Computed values

| formula | system | functional | remark | result |
|---|---|---|---|---|
| gaseous CrO2(NH2)2 | name: diamidodioxochromium | binary-encounter-Bethe (BEB) theory on Hartree-Fock orbitals with an ωB97M-V threshold | not checked against measurements; its ionization threshold is unsure; Hartree-Fock's electronic state may differ from DFT's; a structure keeps a stray imaginary mode | electron-impact ionisation rate coefficient for Maxwellian electrons at kT = 2 eV 1.8e-16 m³/s; electron-impact ionisation rate coefficient for Maxwellian electrons at kT = 3 eV 1.4e-15 m³/s; electron-impact ionisation rate coefficient for Maxwellian electrons at kT = 5 eV 1e-14 m³/s; electron-impact ionisation rate coefficient for Maxwellian electrons at kT = 10 eV 5.9e-14 m³/s |
| polar orthorhombic (Pca21) Hf0.75Zr0.25O2 with Ga on 6.25% of the cation sites and compensating vacancies on 1.56% of the O sites | σ = 0, single SQS configuration, Hf23Zr7Ga2O63 | HSE06 | not checked against measurements | theoretical band-gap energy (counting any defect levels) 5.26 eV |
| AlEt3 adsorbed on Si0.5Ge0.5(100), with OH on each dimer's Si and H on its Ge, on alternate sides of the row | coverage 0.82 per nm², reacted: split into AlC4H11O (with OH from the surface, unbound) and C2H5 (on Si), 1 Al-C bond opened | ωB97M-V//r2SCAN+rVV10 | not checked against measurements; one random arrangement of the alloy; counts from the monomer, though the vapour can be largely dimers; other products may be lower | reactive chemisorption energy, gas-phase reference (negative = exothermic) -1.71 eV |
| amorphous InGaZnO4 | O atom (bonded to 2 In, 1 Ga and 1 Zn; 2.97 Å from the defect) at an O vacancy holding two H (charge 0; as one H on metal and a hydroxyl; the missing O was bonded to 3 In; nearest metals In at 2.0 Å, In at 2.1 Å, In at 2.3 Å, Zn at 3.0 Å and Zn at 3.2 Å) | LAK on r2SCAN geometries | such values missed their lab check; a learned potential made the glass; it may ionize in a larger cell; includes a lasting rearrangement of the glass | ¹⁷O C_Q -1.66 MHz |
| gas-phase dissociative ionization e⁻ + As(NMe2)3 → As(NMe2)2⁺ + NMe2 + 2 e⁻ | - | PBE0-D3(BJ)//ωB97X-D3(BJ) | not checked against measurements | thermochemical threshold Eth(0 K) 8.16 eV |
| formation of 2 OH* from H2O* and O* on the N/Ti-terminated (100) facet of TiN | - | r2SCAN+rVV10//rev-vdW-DF2 | the same calculation in rev-vdW-DF2 missed its lab check; a lower minimum lies just before the saddle; the top lies below the separated reactants or products | barrier height from the separately adsorbed reactants -0.65 eV |
| polar orthorhombic (Pca21) Hf0.5Zr0.5O2 with Gd on 12.5% of the cation sites and compensating vacancies on 3.12% of the O sites | (111) film at 0% biaxial strain, one quasi-random Hf14Zr14Gd4O62 cell | PBEsol | not checked against measurements | a-axis lattice parameter 5.251 Å; unit-cell dimension along the b axis 5.088 Å; c 5.136 Å |
| Si dangling bond (backed by two O and one Ge) with added Cl near the interface of SiO2 on Ge(001) | 1.1 Å from interface 2 on the amorphous SiO2 side | HSE06 | one site in one model; the site was built around H, so may be tight; a lower structure may be missing; not checked against measurements | Cl binding energy with respect to the isolated atom, Fermi energy at the valence-band edge of Ge (positive if binding is favourable) 3.05 eV; Eb vs. free Cl atom (EF at Ge midgap, positive if bound) 3.39 eV; energy required to remove Cl as a free atom with EF at the bottom of the Ge conduction band 3.72 eV |
| B1-SrO/B1-BaO (110) superlattice | 2 and 1 cation planes in turn, stress-free, space group Immm, pseudocubic axes a ≤ b | PBEsol on r2SCAN+rVV10 geometries | this method missed its lab check | electronic contribution to the permittivity along a 4.02; clamped-ion permittivity along the b axis 4.02; electronic (ion-clamped) permittivity along c 4.05 |
| clean Rh(111) | ordered monolayer of the thiol C18H38S (R-SH → RS* + ½ H2, R = octadecyl), 1-molecule cell, 4.02 molecules/nm² | optB88-vdW on rev-vdW-DF2 geometries | this kind of calculation missed its lab check; such changes were mostly too negative; noisy by about 0.05 eV | Φ_coated − Φ_uncoated -1.59 eV |
| gas-phase reaction BH2(OiPr) → BH2(OH) + propene | - | transition-state theory on r2SCAN-D4//PBE0-D3(BJ) | not checked against measurements | log10 of the high-pressure-limit rate constant in s⁻¹ at 200 °C -10.7; log10 of the high-pressure-limit rate constant in s⁻¹ at 300 °C -6.3; log10 of the high-pressure-limit rate constant in s⁻¹ at 400 °C -3.2 |
| amorphous TiO2 with 4.1 OH per nm² | reaction O-H* + MoCl5 → O-MoCl4* + HCl at a full inhibitor layer of butylphosphonic acid (bound by BuPO3H2 + OH* → PC4H10O3* + H2O; 3.4 per nm²), less one molecule per cell,, 1.46 nm² cell, gas at 10 Pa | transition-state theory on rev-vdW-DF2//r2SCAN+rVV10 | not checked against measurements; from a constrained structure, not a true saddle; one patch of a glass that a learned potential made; the reference layer relaxed to a lower form; with estimated vibrations | log10 of the net rate per site in s⁻¹ at 250 °C, ignoring competing reactions -9.9; log10 of the net rate per site in s⁻¹ at 400 °C, ignoring competing reactions -8.1; log10 of the net rate per site in s⁻¹ at 550 °C, ignoring competing reactions -6.8 |